Calculated properties

| Crystal | Case | Theory | Remark | log10 of the net rate per site in s⁻¹ at 150 °C, ignoring competing reactions | log10 of the net rate per site in s⁻¹ at 250 °C, ignoring competing reactions | log10 of the net rate per site in s⁻¹ at 350 °C, ignoring competing reactions | log10 of the net rate per site in s⁻¹ at 450 °C, ignoring competing reactions |
|---|---|---|---|---|---|---|---|
| amorphous SiO2 with 4.1×10¹⁴ OH/cm² | reaction O-H* + SiMe2(nBu)(NMe2) → O-SiMe2(nBu)* + HNMe2 (SiMe2(nBu)(NMe2) = butyl(dimethylamino)dimethylsilane), 1.45 nm² cell, gas at 10 Pa | transition-state theory on r2SCAN+rVV10 | this method missed its lab check on sticking probabilities; one patch of a glass that a learned potential made; the slab has a lower form; with estimated vibrations | 2.4 | 1.2 | 0.4 | -0.1 |